Calculated properties

CdBr2 (P63mc), sheet, 2 layers; r²SCAN+D3(BJ); electron affinity 3.83 eV
AgZnPO₄ (I4̄), (100)-oriented surface, 7.7 Å thick film; DFT-r2SCAN; electron affinity 4.54 eV
BiIn3Sb2Te9 (Cm), sheet, 1 layer; HSE06+D3(BJ) (remark: doubtful); electron affinity 4.76 eV
Y₄ScAs₅ (I4/m), (100)-oriented surface, 9.0 Å thick film; r²SCAN+SOC; electron affinity 3.93 eV
MgPb₂SSe₂ (Imm2), (100)-oriented surface, 4.1 Å thick film; vdW-DF3-opt2; electron affinity 3.26 eV
ZnSnPSb (Cc), (010)-oriented surface, 12.7 Å thick film; DFT-PBEsol; electron affinity 4.48 eV
RhNbO4 (P2/c), (001) surface, 10.2 Å film; r²SCAN+D3(BJ); electron affinity 5.53 eV
AgInSe₂ (R3m), (112̄0)-oriented surface, 8.6 Å thick film; HSE03 (remark: doubtful: this k-mesh is coarse for a metal); electron affinity 4.59 eV
TaO₂ (P2₁/c), (010)-oriented surface, 9.6 Å thick film; r²SCAN+D3(BJ)-ATM; electron affinity 3.87 eV
Fr2SnI4 (I4/mmm), (100) surface, 12.3 Å film; DFT-PBEsol; electron affinity 3.33 eV
LiO (Pnma), (010)-oriented surface, 9.8 Å thick film; DFT-PBEsol; electron affinity 2.98 eV
Sn₃Ge₂Si (Cm), (010)-oriented surface, hydrogen-terminated film, 6.4 Å thick; DFT-r2SCAN; electron affinity 3.35 eV
Ga₄AlPSb₄ (R3m), (112̄0)-oriented surface, 6.4 Å thick film; DFT-HSE06; electron affinity 4.53 eV
MgCd₂Hg₂Te₅ (Imm2), (010)-oriented surface, 9.2 Å thick film; optB88-vdW; electron affinity 4.08 eV
ordered BaSe₀.₅Te₀.₅ (P4/mmm), (110)-oriented surface, 6.8 Å thick film; HISS+SOC; electron affinity 2.07 eV
Pd₂GeO₆, As substituting for O (As_O) (next to 2 Ge and 1 Pd) in a sheet, substituted fraction x = 1/30; DFT-HSE06 (remark: doubtful); electron affinity 6.10 eV